potassium barium arsenide KBaAs (F4̄3m) by r2SCAN+rVV10 → ρ 3.58 g/cm³, energy relative to competing phases 44 meV per atom, cohesion energy 3.04 eV/atom
lithium copper vanadium sulfide Li₂CuVS₄ (P222), temperature: 300 by DFT (r2SCAN) → κph ∥ c (300 K, BTE, r2SCAN) 10.96 W/m·K